1. Ga4Al2PAs5 (space group Cm, No. 8): r²SCAN electron effective mass m* 0.14 m_0